First-principles data

## gaseous IrO2, name: iridium dioxide
ωB97X-D3(BJ) results
zero-point energy: 0.137 eV

## Cu2O in Pn-3m, No. 224, Ca replacing Cu (CaCu)
r2SCAN with HSE06 band edges + a hydrogenic model with r2SCAN's band mass results
remark: spin-orbit coupling matters here, and is left out; this method missed its lab check
(+/0) level relative to the valence band maximum: 1.88 eV
(+/0) level's depth below the conduction band minimum: 0.15 eV

## Cl-for-O substitution in amorphous Ga-Zn oxide with 1 Ga to every 5 Zn, mean over sites, Fermi level at the conduction band minimum, against ½Cl2 and ½O2
DD-PBE0 results
remark: a learned potential made the glass; not checked against measurements; some of its traps are shallow in r2SCAN, and may ionise in a larger cell
formation energy at charge -1: 1.97 eV

## reaction H2* → 2 H* on Ir(111) precovered with 1.2 (MeCp) per nm², surface cell area 1.61 nm²
optB88-vdW//rev-vdW-DF2 results
remark: the same calculation in rev-vdW-DF2 missed its lab check on clean surfaces' barriers; a stray imaginary mode, so a lower structure may lie near; the saddle is mainly another motion than the bond's breaking
forward barrier E_a,fwd, referenced to the adsorbed reactant: 0.16 eV
reverse activation barrier from the separately adsorbed products: 0.84 eV
apparent activation barrier, referenced to the gas-phase reactant: 0.06 eV

## a-In–Ga–Zn–O with cation ratio In:Ga:Zn = 1:4:1, O atom (bonded to 2 In and 1 Ga at 1.93 to 2.27 Å), non-defective cell, melt-quench realization 2
r2SCAN meta-GGA results
remark: such values missed their lab check; a learned potential made the glass
¹⁷O quadrupolar coupling constant C_Q: 4.70 MHz
electric field gradient asymmetry parameter: 0.80

## F interstitial in amorphous In-Ga-Zn-O (In:Ga:Zn = 1:2:1), at a site where it rests at charge -1 as a fluoride ion, with F bonded to Ga at 2.16 Å, Zn at 2.17 Å, In at 2.31 Å, Fermi level at the conduction band minimum, against ½F2
HSE06 hybrid DFT results
remark: a learned potential made the glass; not checked against measurements; one site in one model; includes a lasting rearrangement of the glass
formation energy at charge -1: -2.95 eV

## a free-standing (111) film of 8 cation layers cut from polar orthorhombic (Pca21) HfO2, polar axis c, with 4 H2O taken up on each face per 45 Å² cell
r2SCAN on r2SCAN+rVV10 geometries results
remark: the same calculation in r2SCAN+rVV10 missed its lab check; includes the effect of the field from its faces' net charge
E_ads per H2O on the clean slab (negative if exothermic): -1.189 eV

## amorphous Al2O3 with 7.2 OH per nm², reaction Ru(C6H6)(chd) → Ru(C6H6)* + chd (with further changes of bonds; Ru(C6H6)(chd) = (benzene)(1,3-cyclohexadiene)ruthenium), 1.11 nm² cell, gas at 10 Pa
transition-state theory on ωB97M-V//r2SCAN+rVV10 results
remark: r2SCAN+rVV10 missed its lab check on sticking probabilities; a lower path may exist; crowded by its periodic images; includes a surface proton's move; one patch of a glass that a learned potential made; other bonds change too; the slab has a lower form; with estimated vibrations
log10[k(250 °C)/s⁻¹] for the adsorbed precursor state reacting: -11.8